r²SCAN run on Ta2CuCS2 (P3m1) finished: electronic density of states near the Fermi level (within about 0.2 eV) = 0.220 states/eV per atom, G_H = 80.08 GPa, Young's modulus (Voigt–Reuss–Hill average) = 207.6 GPa, C11 = 280.1 GPa, C12 = 98.06 GPa, C13 = 116.6 GPa
OFR2 run on orthorhombic MgCrMn2B4 (No. 47) finished: electronic density of states near the Fermi level (within about 0.2 eV) = 0.391 states/eV per atom
GAM run on orthorhombic La2Ni2Au (No. 65), (001) plane strained biaxially by -2.4% finished: electronic density of states near the Fermi level (within about 0.2 eV) = 0.888 states/eV per atom, energy relative to the unstrained structure = 7.612 meV atom⁻¹, direction-averaged in-plane stress σ_ip (positive for tension) = -1.790 GPa
rVV10+SOC run on trigonal VPt2SSe5 (No. 156), with the lattice vectors of TaPt2SSe5 finished: electronic density of states near the Fermi level (within about 0.2 eV) = 0.381 states/eV per atom, largest local spin magnetic moment μ_spin = 1.411 Bohr magnetons, largest absolute orbital contribution to an atom's magnetic moment = 0.046 Bohr magnetons